Simulation summary

At the HSE06 (relaxed in HSE06) level, an interstitial O2 molecule in amorphous In-Ga-Zn oxide (In:Ga:Zn = 1:4:1) (at a site beside a void where it rests at charge 0 as a triplet O2 molecule, with O bonded to no metal, and O bonded to no metal) (remark: a learned potential made the glass; not checked against measurements, and a related check on crystals missed; one site in one model) shows a (0/2-) transition level below the conduction band of 0.74 eV, a (0/-) acceptor level below the conduction band of 0.74 eV and a (-/2-) double acceptor level below the conduction band of 0.74 eV.